[r2SCAN] tetragonal Fe₆CoRh₂ (109) [I4/mmm, tetragonal]: WF = 4.75 eV
[r2SCAN] tetragonal TiRh₄Al₃ (112) [P4/mmm, tetragonal]: WF = 4.79 eV
[r2SCAN] orthorhombic MnAl₂ (010) [Immm, orthorhombic]: WF = 3.85 eV
[r2SCAN] orthorhombic ordered Sn₀.₈Ge₀.₂ (112) [Imma, orthorhombic]: WF = 4.53 eV
[r2SCAN] monoclinic MoMn₄C₂ (311) [C2/c, monoclinic]: WF = 4.19 eV
[r2SCAN] Co2TiGe [Fm-3m], (331) surface: WF = 3.93 eV
[PBEsol] Mn2B5 [C2/m], (001) surface, no spin: WF = 5.11 eV
[r2SCAN] tetragonal Ti₄VNi₂Cu (201) [P4/mmm, tetragonal]: WF = 4.13 eV
[r2SCAN] monoclinic V₆SiC₃ (10-3) [P2₁/m, monoclinic]: WF = 3.87 eV
[r2SCAN] hexagonal MnCuP (30-32) [P-62m, hexagonal]: WF = 4.24 eV
[r2SCAN] hexagonal Li₂NiMo₃N₆ (0001) [P6₃22, hexagonal]: WF = 3.32 eV
[r2SCAN] Ti2Co2In [P4/mbm], (110) surface: WF = 4.19 eV